Simulation summary

Crystal	Case	Functional	Remark	Distance from Si to its nearest bonded Ni neighbour [Å]	Longest Si-Ni bond distance [Å]	Bond length d(Si-Si) [Å]	Length of the Si-Ni bond to the adsorbed species [Å]
bare NiSi(010), in the setting Pnma, whose b is the shortest axis	surface Si atom (bonded to 4 Ni and Si, and to Ni of the adsorbate; level with the adsorbate-free surface's top heavy atom) beside reacted Ni(CO)4 (split into C3NiO3 (on Ni and Si) and CO (on Ni)), coverage 0.89 per nm²	r2SCAN+rVV10	the thin slab distorts; the surface is metastable, as it has a lower form; other products may be lower	2.33	2.39	2.49	2.25